Pca2_1 HfO2 (111) slab in vacuum (8 cation layers), bare slab, polar direction along c; r²SCAN+rVV10 (remark: not checked against measurements); mean bond length of O bound to 2 cations (at the polarization's positive face) 2.04 Å; mean Bader charge of O bound to 2 cations (at the polarization's positive face) -1.31 e; mean bond length of O bound to 3 cations (at the polarization's positive face) 2.14 Å; mean Bader charge of O bound to 3 cations (at the polarization's positive face) -1.34 e; mean bond length of O bound to 4 cations (at the polarization's positive face) 2.17 Å; mean Bader charge of O bound to 4 cations (at the polarization's positive face) -1.34 e
Pca2_1 ZrO2 (011) slab in vacuum (8 cation layers), polar c direction, ε_∥ = -1.5% (biaxial), each 37 Å² cell carrying 1 extra OH⁻ on its positive surface and 1 extra H⁺ on its negative surface; r²SCAN+rVV10 (remark: not checked against measurements); mean bond length of O bound to 2 cations (at the polarization's negative face) 2.06 Å; mean Bader charge of O bound to 2 cations (at the polarization's negative face) -1.31 e; mean bond length of O bound to 3 cations (at the polarization's negative face) 2.12 Å; mean Bader charge of O bound to 3 cations (at the polarization's negative face) -1.31 e; mean bond length of OH bound to 2 cations (at the polarization's negative face) 2.21 Å; mean Bader charge of OH bound to 2 cations (at the polarization's negative face) -0.72 e